At the r2SCAN-L level, Cu₃AsS₃Se (Amm2) shows a density of states within about 0.4 eV of the Fermi level of 0.277 states/eV per atom.

At the TM level, Pb₂ScBiO₆ (Fm3̄m) shows a mean electron effective mass of 0.41 electron masses.

According to DFT (PBEsol), In₄GaB₂P₇ (Imm2) (+3% biaxial strain in the (010) plane) has a median energy of the optical transitions of 3.733 eV, an energy relative to the unstrained cell of 15.84 meV/atom and a mean in-plane stress, positive in tension of 4.172 GPa.

According to CHGNet 0.3.0 (machine-learned potential), UAl2 (Fd-3m) (+3% uniaxial strain along [001]) has a volume of 19.3 Å³ per atom.